First-principles data

formula & symmetry & method & d$_{min}$(Se–first shell) [Å] & first-shell Se bond distance (max.) [Å] \\
\hline
Sn2S3Se & Cm & r2SCAN+D3(BJ) & 2.685 & 2.687 \\